DFT results

sulfur-bridged dimer F-Si(O)(O)-S-Si-OH strained by +1.5% by r2SCAN ΔSCF with a full core hole -> Si 2p shift of the right atom 1.38 eV
HO/F-terminated Si dimer (HO–Si–Si–F) by r2SCAN ΔSCF with a full core hole -> Si 2p shift of the right atom 0.87 eV